With r2SCAN with HSE06 band edges, we obtain for a Li substitutional on Be in SrBe3O4 (space group P-62c, No. 190) (site 4f at 1/3 2/3 0.57, in the growth that favours it most) (remark: further charges may be stable) a ΔH_f (E_F = E_VBM + E_g/2) of 0.28 eV.

With r2SCAN with HSE06 band edges, we obtain for As on O's site in HfO2 (space group Pca21) (site 4a at 0.13 0.43 0.36) (remark: further charges may be stable) an emission bandwidth at room temperature for hole capture by a center of charge -1 of 0.60 eV.

Calculations on the (10-1) facet of γ-BaP2O6 (terminated by 2 O, with O beneath, from the bulk band edges) with HSE06 hybrid DFT yield an ionisation energy of 8.54 eV.

With r2SCAN+U, we obtain for the (010) facet of monoclinic Li2Mn(SO4)2 (terminated by O (out of LiO2), with SO, LiO (out of LiO2) and O beneath) an outward displacement of the outermost O atoms relative to the slab centre of -0.41 Å.

With r2SCAN+rVV10, we obtain for the (001) surface of beta′-As2Te3 (space group P21/m) (ending in 8 Te over As) an outward displacement of the outermost Te atoms relative to the slab centre of 0.02 Å.

With r2SCAN meta-GGA, we obtain for a chemically disordered alloy of CrxZn1−xPt3 (x = 0.75) (space group Pm-3m, No. 221) a formation energy from the elements of -0.35 eV/atom.

With HSE06 hybrid DFT, we obtain for a K substitutional on Ba in Ba2Sn (space group Pnma, No. 62) (site 4c at 0.02 0.25 0.18) an acceptor ionization energy (0/1-) of 0.00 eV and a (0/1-) level's depth below the conduction band minimum of 0.36 eV.

With DD-RSH-CAM, we obtain for a Si substitutional on Zn in ZnInGaO4 (space group R3m, No. 160) (remark: further charges may be stable) a (2+/1+) level relative to the valence band maximum of 4.36 eV, a (2+/1+) level's depth below the conduction band minimum of 0.11 eV, a (1+/0) level relative to the valence band maximum of 4.44 eV and a donor ionization energy (1+/0) of 0.03 eV.

With r2SCAN meta-GGA, we obtain for the (100) facet of CeGa6 (space group P4/nbm, No. 125) (CeGa2-terminated, with 2 Ga beneath) an electron work function of 3.75 eV.

With r2SCAN meta-GGA, we obtain for the (001) facet of Ca2TiNbO6 (space group P21/m, No. 11) (terminated by 2 O, with Ca beneath) an electron work function of 3.54 eV.

With r2SCAN+rVV10 with HSE06 band edges, we obtain for a missing S atom in ordered Sb2Se2.25S0.75 (space group P-1, No. 2) (site 2i at 0.18 0.94 0.12, in the growth that favours it most) (remark: further charges may be stable) a formation energy (charge +2, Fermi level at VBM) of -0.57 eV, a formation energy (charge +1, Fermi level at VBM) of 0.34 eV, a formation energy (charge 0, Fermi level at VBM) of 1.13 eV, a formation energy (charge -1, Fermi level at VBM) of 2.21 eV and a formation energy (charge -2, Fermi level at VBM) of 3.20 eV.

Calculations on the (110) surface of MgMo2Si2 (space group P4/mbm) (ending in half a plane of Mg over Mo) with r2SCAN meta-GGA yield a mean surface excess energy per unit area of 2.27 J/m2 and a mean tensile surface stress averaged over in-plane directions of 1.7 N/m.